{"compound": "zinc-blende GaAs", "space_group": "F-43m", "system": "interstitial Ta", "method": "HSE06", "zero phonon line (hole capture at charge +1) [eV]": 0.89, "relaxation energy (hole capture at charge +1) [eV]": 0.22, "mean phonon energy (hole capture at charge +1) [meV]": 23, "emission peak if radiative (hole capture at charge +1) [eV]": 0.67, "emission width at 300 K (hole capture at charge +1) [eV]": 0.26}
{"compound": "BaGeTeO6", "space_group": "P-6c2", "system": "Te_Ge", "method": "r2SCAN with HSE06 band edges", "remark": "further charges may be stable", "zero phonon line (hole capture at charge 0) [eV]": 3.02}
{"compound": "gallium(III) nitride", "system": "Ga_N", "method": "r2SCAN with HSE06 band edges", "zero phonon line (electron capture at charge +2) [eV]": 1.79}
{"compound": "LaTa3O9", "space_group": "C2/m", "system": "W_Ta, Wyckoff position 4i (0.25, 0, 0.73)", "method": "r2SCAN with HSE06 band edges", "remark": "further charges may be stable", "zero phonon line (hole capture at charge 0) [eV]": 3.21, "relaxation energy (hole capture at charge 0) [eV]": 0.80, "mean phonon energy (hole capture at charge 0) [meV]": 91, "lower bound on the Huang Rhys factor (hole capture at charge 0)": 8.8, "classical barrier to nonradiative capture (hole capture at charge 0) [eV]": 1.79, "emission peak if radiative (hole capture at charge 0) [eV]": 2.40}
{"compound": "MgZnSe2", "space_group": "Pmn21", "system": "interstitial Mg", "method": "r2SCAN+rVV10 with HSE06 band edges", "remark": "further charges may be stable", "zero phonon line (hole capture at charge 0) [eV]": 1.83, "relaxation energy (hole capture at charge 0) [eV]": 0.39, "mean phonon energy (hole capture at charge 0) [meV]": 25, "emission peak if radiative (hole capture at charge 0) [eV]": 1.44, "emission width at 300 K (hole capture at charge 0) [eV]": 0.35}
{"compound": "lithium metagermanate", "space_group": "Cmc21", "system": "Li_Ge", "method": "r2SCAN with HSE06 band edges", "zero phonon line (hole capture at charge -1) [eV]": 2.99}
{"compound": "strontianite (SrCO3)", "space_group": "Pnma", "system": "S on O's site, site 4c at 0.1 0.25 0.59", "method": "r2SCAN with HSE06 band edges", "remark": "further charges may be stable", "zero phonon line (electron capture at charge +1) [eV]": 5.08, "relaxation energy (electron capture at charge +1) [eV]": 1.04, "mean phonon energy (electron capture at charge +1) [meV]": 75, "lower bound on the Huang Rhys factor (electron capture at charge +1)": 13.9, "classical barrier to nonradiative capture (electron capture at charge +1) [eV]": 3.92, "emission peak if radiative (electron capture at charge +1) [eV]": 4.04}
{"compound": "ordered Ge0.25Si0.75", "space_group": "P-4m2", "system": "N_Ge", "method": "HSE06", "zero phonon line (electron capture at charge +1) [eV]": 0.63, "relaxation energy (electron capture at charge +1) [eV]": 0.44, "mean phonon energy (electron capture at charge +1) [meV]": 13, "lower bound on the Huang Rhys factor (electron capture at charge +1)": 34.6, "classical barrier to nonradiative capture (electron capture at charge +1) [eV]": 0.02}
{"compound": "MgTi2O2(PO4)2", "space_group": "P21/c", "system": "substitutional vanadium impurity at the magnesium site", "method": "r2SCAN with HSE06 band edges", "remark": "further charges may be stable", "zero phonon line (electron capture at charge +2) [eV]": 2.71, "relaxation energy (electron capture at charge +2) [eV]": 0.97, "mean phonon energy (electron capture at charge +2) [meV]": 77, "lower bound on the Huang Rhys factor (electron capture at charge +2)": 12.7, "classical barrier to nonradiative capture (electron capture at charge +2) [eV]": 0.77, "emission peak if radiative (electron capture at charge +2) [eV]": 1.73}
{"compound": "Sr3B6O11F2", "space_group": "P21", "system": "O_F, Wyckoff position 2a (0.34, 0.44, 0.9)", "method": "r2SCAN with HSE06 band edges", "zero phonon line (electron capture at charge 0) [eV]": 5.15, "relaxation energy (electron capture at charge 0) [eV]": 2.23, "emission peak if radiative (electron capture at charge 0) [eV]": 2.92}
{"compound": "La6WO12", "space_group": "R-3", "system": "W_i", "method": "r2SCAN with HSE06 band edges", "remark": "further charges may be stable", "zero phonon line (hole capture at charge +5) [eV]": 2.44, "relaxation energy (hole capture at charge +5) [eV]": 1.02, "mean phonon energy (hole capture at charge +5) [meV]": 60, "lower bound on the Huang Rhys factor (hole capture at charge +5)": 16.9, "classical barrier to nonradiative capture (hole capture at charge +5) [eV]": 0.50, "emission peak if radiative (hole capture at charge +5) [eV]": 1.42}
{"compound": "diamond cubic Si", "space_group": "Fd-3m", "system": "Se on Si's site", "method": "HSE06", "remark": "further charges may be stable", "zero phonon line (electron capture at charge +2) [eV]": 0.67, "relaxation energy (electron capture at charge +2) [eV]": 0.08, "mean phonon energy (electron capture at charge +2) [meV]": 42, "emission peak if radiative (electron capture at charge +2) [eV]": 0.59, "emission width at 300 K (electron capture at charge +2) [eV]": 0.17}
{"compound": "zircon-type yttrium orthovanadate", "system": "H_i", "method": "DD-RSH-CAM", "zero phonon line (hole capture at charge 0) [eV]": 3.57, "lower bound on the Huang Rhys factor (hole capture at charge 0)": 16.2, "classical barrier to nonradiative capture (hole capture at charge 0) [eV]": 0.79, "emission peak if radiative (hole capture at charge 0) [eV]": 2.13}
{"compound": "ferroelectric LiNbO3", "space_group": "R3c", "system": "Nb on Li's site", "method": "r2SCAN with HSE06 band edges", "remark": "further charges may be stable", "zero phonon line (hole capture at charge +3) [eV]": 3.94, "relaxation energy (hole capture at charge +3) [eV]": 0.78, "mean phonon energy (hole capture at charge +3) [meV]": 77, "lower bound on the Huang Rhys factor (hole capture at charge +3)": 10.1, "classical barrier to nonradiative capture (hole capture at charge +3) [eV]": 3.17, "emission peak if radiative (hole capture at charge +3) [eV]": 3.16}
{"compound": "CdSO4·H2O", "space_group": "P21/c", "system": "H vacancy, site 4e at 0.43 0.07 0.3", "method": "r2SCAN with HSE06 band edges", "zero phonon line (electron capture at charge 0) [eV]": 3.94, "relaxation energy (electron capture at charge 0) [eV]": 1.38, "mean phonon energy (electron capture at charge 0) [meV]": 98, "classical barrier to nonradiative capture (electron capture at charge 0) [eV]": 1.19, "emission peak if radiative (electron capture at charge 0) [eV]": 2.56, "emission width at 300 K (electron capture at charge 0) [eV]": 0.88}
{"compound": "Te2SO7", "space_group": "Pmn21", "system": "substitutional vanadium impurity at the tellurium site", "method": "r2SCAN+rVV10 with HSE06 band edges", "remark": "further charges may be stable", "zero phonon line (hole capture at charge -1) [eV]": 2.49, "relaxation energy (hole capture at charge -1) [eV]": 1.04, "mean phonon energy (hole capture at charge -1) [meV]": 76, "emission peak if radiative (hole capture at charge -1) [eV]": 1.44, "emission width at 300 K (hole capture at charge -1) [eV]": 0.70}